- Sn-N bond-breaking reaction in wet etching of an oxidized tin nitride surface (modeled as the cluster SnF3-NHSn(OH)3) by aqueous H3PO4, 3 additional explicit water molecules, 1 M etchant, pathway in which the metal first binds the incoming group: ωB97M-V/C-PCM//B3LYP-D4 (remark: this method missed its lab check; the metal has fewer neighbors than in many solids, so may react far more easily than its film; the metal may hold too few waters; ωB97M-V's barriers on metals are below measured ones; forms with a further bridge, which can be much lower, were left out) Gibbs energy barrier at 25 °C (largest rise from the reactants or any minimum reached first) 80.8 kJ/mol, log10 of the Eyring rate per bond in s⁻¹ (25 °C, 1 mol/L of etchant) -1.4
- the aqueous cleavage of the Ge-Si bond of Ge(OH)3-SiH3 (a cluster model of SiGe) by water (helped by NH3), 3 further explicit waters, etchant at 1 mol/L, associative path: ωB97M-V/SMD//B3LYP-D4 (remark: this method missed its lab check; ωB97M-V's barriers for Ge and SiGe are far above those from measured etch rates) Gibbs energy barrier at 25 °C (largest rise from the reactants or any minimum reached first) 120.8 kJ/mol, log10 of the Eyring rate per bond in s⁻¹ (25 °C, 1 mol/L of etchant) -8.4, log10 of the second-order Eyring rate constant per bond in L mol⁻¹ s⁻¹ (25 °C, dilute limit) -8.4
- Ni2 Si1 in Pnma, no. 62, substitutional Sb impurity at the Si site, Δμ_i ≤ 0 and vacancy E_f ≥ 0 as the only bounds on the rich limits, no limits from other compounds: PBEsol on r2SCAN geometries (remark: not checked against measurements) solution energy (Ni-rich, Sb from bulk Sb) 0.33 eV, solution energy (Si-rich, Sb from bulk Sb) 2.20 eV
- 4H-SiC in P63mc, no. 186, substitutional Be impurity at the C site, 4H polytype, charge -1, spin 1/2, on the quasi-cubic site of C, about Cs symmetry, nucleus: Si with 4 C at 1.88 to 1.90 Å, 4.76 Å from the atom with the most spin, mean of 2 alike: hybrid DFT (HSE06) net spin on the atom (in its Voronoi cell) 0.013 electrons, net p spin on the atom (in its PAW sphere) 0.006 electrons, net d spin on the atom (in its PAW sphere) 0.004 electrons
- ordered In0.5Ga0.5As, In knock-on, ZB with CuAu ordering, 4 As nearest neighbours, 144-atom cell, 0 K, PKA direction [1 0.68 -0.52], 62° off the nearest-neighbour bond, straight-line miss distance 1.3 Å at the As atom 4.7 Å ahead, single run at 10.9 eV: r2SCAN molecular dynamics time of the highest potential energy 221.4 fs, distance of the struck atom from its site (at the highest potential energy) 4.07 Å, closest As-As approach in the cell 3.15 Å, closest As-Ga approach in the cell 2.23 Å, closest As-In approach in the cell 2.33 Å, closest Ga-Ga approach in the cell 3.42 Å
- ordered Mg0.25Zn0.75Se in P-43m, no. 215, substitutional Sb impurity at the Zn site, ordered phase of the alloy, optimal growth conditions for incorporation, chemical potentials of 0 eV (Sb) and -1.21 eV (Zn) relative to their elemental references: r2SCAN with HSE06 band edges (remark: the defect may not keep this charge in a larger cell; not checked against measurements) formation energy with Fermi level at valence band top (charge -2) 7.52 eV
- surface of amorphous HfO2, initially bare, where 2.5 O per nm² are each replaced by 2 Cl, recoil ejection of HfCl from the surface, HfCl with its bridging ligands kicked collectively along the outward normal, 3 Hf–O + 3 Hf–Cl + 1 Cl–Hf bonds to the surface, Hf depth 3.63 Å below the top atom, cell area 1.19 nm², 0 K: DFT (r2SCAN) (remark: a learned potential made the glass; on a coarse k-mesh that may miss the band edges) calculated band gap of the slab (before the kick) 4.40 eV
- silicon solute at the Σ5 (310)[001] coincidence-site-lattice symmetric tilt boundary in bcc tantalum, one segregated atom for every 1.04 nm² of boundary: DFT (r2SCAN) (remark: this method missed its lab check) segregation energy from a substitutional site in bulk Ta (negative if bound) (most stable site) -1.18 eV
- non-crystalline In–Ga–Zn oxide with [In]:[Ga]:[Zn] = 3:1:2, Ga atom (bonded to 4 O; 3.80 Å from the defect) at an O vacancy with one H 4.4 Å away (charge -1; as H on metal; the missing O was bonded to 3 In; the metals nearest to the vacant site are In at 1.5 Å, In at 2.2 Å, Ga at 2.5 Å, In at 2.7 Å and In at 3.5 Å): LAK on r2SCAN geometries (remark: such values missed their lab check; a learned potential made the glass; it may ionize in a larger cell; metals trap two of the electrons, and in HSE06 such forms are almost never as stable as charge +1; includes a lasting rearrangement of the glass; the sign means little, as η is near 1) quadrupole coupling C_Q of ⁷¹Ga 17.9 MHz
- Ge(100)-(2×1), with one OH and one H on each dimer, and every OH on the same side of the row, etch step (*Ge)2(*GeH)Ge(OH) + HF(g) → (*Ge)2(*GeH)GeF + H2O(g) (HF replacing OH), at the Ge that starts bonded to O at 1.80, Ge at 2.44, Ge at 2.45 and Ge at 2.52 Å, whose 1.80 Å bond breaks, 1.28 nm² cell: HSE06-D3(BJ)//r2SCAN+rVV10 (remark: its k-points omit Γ, so the gap may be too wide) calculated gap of the thin slab with its surface states (before the step) 1.77 eV, highest occupied level of the slab (before the step, relative to vacuum) -5.31 eV, lowest unoccupied level of the slab (before the step, relative to vacuum) -3.54 eV, calculated gap of the thin slab with its surface states (at the transition state) 1.77 eV, calculated gap of the thin slab with its surface states (after the step, with any gaseous product gone) 1.76 eV, highest occupied level of the slab (after the step, with any gaseous product gone, relative to vacuum) -5.58 eV
- MgZnO2 in space group Pmc2₁ doped to 1.3×10²¹ cm⁻³ with Mo on the Mg sublattice (6.25% of sites), ordered alloy, periodic array of neutral dopants, at the undoped r2SCAN lattice, site symmetry 1, no spin-orbit coupling: DFT (r2SCAN) (remark: the same calculation in HSE06 missed its lab check; another form is close in energy, and other methods may prefer it) calculated change in the band gap (undoped host with as many electrons in jellium) -0.030 eV, rise of the absorption edge (undoped host with as many electrons in jellium) 1.085 eV, optical effective mass (undoped host with as many electrons in jellium) 0.505 m_e, unscreened plasma energy (undoped host with as many electrons in jellium) 1.90 eV
- amorphous InZnO_x (In/Zn = 2/1), O atom (bonded to 3 In and 1 Zn; 2.95 Å from the defect) at an O vacancy (charge 0; the missing O was bonded to 3 In and 1 Zn; nearest metals In at 1.6 Å, In at 2.1 Å, In at 2.4 Å, Zn at 2.7 Å and In at 3.7 Å): HSE06 on r2SCAN geometries (remark: such values missed their lab check; a learned potential made the glass; it may ionize in a larger cell) quadrupole coupling C_Q of ¹⁷O -1.32 MHz